According to a mean-field microkinetic model on rev-vdW-DF2 (worse than guessing on published processes), thermal ALD of Ir on Ir(111) from IrCl3, then CH3CH2I, then H2 (doses: 10 Pa for 2 s then 100 Pa for 10 s then 100 Pa for 10 s, with 5 s purges) (remark: this model missed its lab check; self-limited growth; growth may be false, as a reactant would probably just condense) has a net growth per cycle of iridium at a deposition temperature of 100 °C of 0.62 atoms/nm² and a net growth per cycle of iridium at a deposition temperature of 200 °C of 3.7 atoms/nm².